compound & space group & system & method & remark & result \\
\hline
monoclinic zirconia & - & $\mathrm{Cl_{O}}$, on the 4e site with 3 Zr + 1 O neighbours at a mean 2.21 Å, in the growth that favours it most, with chemical potentials relative to the elements of -2.74 eV for Cl and -5.42 eV for O & r2SCAN with HSE06 band edges + a polaron self-interaction correction & not converged with the cell's size; not checked against measurements & formation energy at the VBM for charge state 0 2.83 eV \\
zincblende Ge$_{0.5}$Si$_{0.5}$ & F-43m & $\mathrm{Fe_{i}}$, in the growth that favours it most, with chemical potentials relative to the elements of -0.84 eV for Fe & r2SCAN with HSE06 band edges & a lower state may be missing; the defect may not keep this charge in a larger cell; not checked against measurements & formation energy at the VBM for charge state +2 2.86 eV; formation energy at the VBM for charge state -1 4.17 eV \\
α-TeO2 & P41212 & interstitial Cu, with chemical potentials relative to the elements of 0 eV for Cu & r2SCAN with HSE06 band edges & a lower state may be missing; not checked against measurements & formation energy at the VBM for charge state +3 -2.65 eV; formation energy at the VBM for charge state +2 -2.37 eV; formation energy at the VBM for charge state +1 -0.84 eV; formation energy at the VBM for charge state 0 2.61 eV; formation energy at the VBM for charge state -1 4.99 eV; formation energy (E$_{F}$ = E$_{g}$/2) 1.24 eV \\
HfZrO4 & P21 & interstitial F, an ordered alloy, in the growth that favours it most, with chemical potentials relative to the elements of -2.81 eV for F & r2SCAN with HSE06 band edges & a lower state may be missing; the guest may have taken a host atom's site; not checked against measurements & formation energy at the VBM for charge state +3 -0.16 eV; formation energy at the VBM for charge state +2 -0.07 eV; formation energy at the VBM for charge state +1 0.52 eV \\
wurtzite cadmium sulfide & - & $\mathrm{C_{i}}$, in the growth that favours it most, with chemical potentials relative to the elements of 0 eV for C & r2SCAN+rVV10 with HSE06 band edges & a lower state may be missing; an unsure finite-size correction; not checked against measurements & formation energy at the VBM for charge state +4 2.35 eV; formation energy at the VBM for charge state +3 2.51 eV \\
ordered Ge$_{0.25}$Si$_{0.75}$ & P-4m2 & $\mathrm{Pd_{i}}$, an ordered alloy, in the growth that favours it most, with chemical potentials relative to the elements of -1.02 eV for Pd & r2SCAN with HSE06 band edges & a lower state may be missing; not checked against measurements & formation energy at the VBM for charge state 0 1.87 eV; formation energy (E$_{F}$ = E$_{g}$/2) 1.87 eV \\
cristobalite-like GeSe2 & I-42d & H on Se's site, in the growth that favours it most, with chemical potentials relative to the elements of -0.71 eV for H and -0.42 eV for Se & r2SCAN+rVV10 with HSE06 band edges & not checked against measurements & formation energy at the VBM for charge state +1 1.14 eV; formation energy at the VBM for charge state 0 1.89 eV; formation energy at the VBM for charge state -1 2.88 eV; formation energy (E$_{F}$ = E$_{g}$/2) 1.69 eV \\
4H-silicon carbide & P6$_{3}$mc & $\mathrm{Li_{i}}$, in the growth that favours it most, with chemical potentials relative to the elements of -0.17 eV for Li & r2SCAN with HSE06 band edges & a lower state may be missing; not checked against measurements & formation energy at the VBM for charge state +1 -0.19 eV; formation energy (E$_{F}$ = E$_{g}$/2) 1.38 eV \\